Simulation summary

r2SCAN+rVV10 run on aluminum adatom on rhodium (111) (remark: this method missed its lab check on metal adatoms; the slab's magnetism may be an artefact) finished: Ead, free-atom reference (negative for exothermic adsorption) = -4.746 eV
binary-encounter-Bethe (BEB) theory on G0W0 levels//ωB97X-D3(BJ) run on gaseous Se(SiMe3), name: (trimethylsilyl)selenium (remark: not checked against measurements) finished: total ionisation cross section σ_ion for 10 eV electrons = 0.277 Å², total ionisation cross section σ_ion for 12 eV electrons = 1.27 Å², total ionisation cross section σ_ion for 15 eV electrons = 3.42 Å², total ionisation cross section σ_ion for 20 eV electrons = 7.78 Å², total ionisation cross section σ_ion for 30 eV electrons = 13.5 Å², total ionisation cross section σ_ion for 50 eV electrons = 17.3 Å²